[r2SCAN, with independent particles] Ca3Rh4Ga4 [I-43m]: imaginary part of the film's refractive index at 193 nm = 1.56, film RI at 193 nm = 1.26
[MPB, on r2SCAN with the gap of HSE06] tribarium tungstate [Fm3̄m]: minimum pitch between two waveguides at 450 nm = 745 nm
[PBEsol, for the best-conducting or the mean polarisation] LiLa₃Se₄ [Pm3̄m], wavelength: 633, thickness: 10: photon energy at which the interband ε2 reaches 1 for the best-conducting or the mean polarization = 1.02 eV
[derived from AMSET without the carriers' screening of phonons (r2SCAN's bands fitted to HSE06's, with spin-orbit coupling), and from the phonons' Boltzmann equation (r2SCAN)] Mg5ZnO6 [C2/m]: maximum n-type thermoelectric figure of merit at 900 K (κL scaled from 300 K) = 0.0334
[HSE] KNaTiO3 [C2/c]: optical dielectric constant = 2.95, min. optical phonon freq. (Γ point) = 70 cm^-1, max. Gamma-point phonon frequency (incl. LO/TO splitting) = 882 cm^-1
[r2SCAN+rVV10 with independent particles and HSE06's gap, at long wavelengths] ordered SnTe₀.₅S₀.₅ [P2₁/m], gap: HSE06, wavelength: 589, thickness: 500: static refractive index in the independent-particle approximation = 4.10, long-wavelength birefringence in the independent-particle approximation = 0.247
[r²SCAN] LaPdSn [P-62m]: bulk modulus B0 = 88 GPa
[r²SCAN] (213̄0) Zr₅Al₃N surface [P6₃/mcm]: E_vac − EF = 4.46 eV
[HSE] YAlTeO₆ [P3̄1c]: theoretical direct band gap = 5.76 eV
[HSE] double perovskite Ca₂InTaO₆: theoretical E_gap = 5.70 eV
[r2SCAN+rVV10] ordered Mg₀.₅Zn₀.₅Te₀.₅Se₀.₅ [R3m]: lattice thermal conductivity κa at room temperature from r2SCAN BTE calculations = 14.95 W/mK, κL along b at room temperature (r2SCAN, phonon BTE) = 14.95 W/mK, c-axis lattice thermal conductivity at room temperature from the Boltzmann transport equation with r2SCAN = 11.13 W/mK, phonon MFP at 50% of cumulative κL at room temperature from the Boltzmann transport equation with r2SCAN = 115.7 nm, κL (avg., isotopically pure, 300 K, r2SCAN-BTE) = 14.31 W/mK, four-phonon (4ph) share of scattering among the phonons responsible for heat transport at room temperature from the Peierls–Boltzmann equation in r2SCAN = 16.0 %
[r2SCAN+U+rVV10] Cu₂(PO₄)F [C2/c]: shear modulus = 59 GPa, Young's modulus = 155 GPa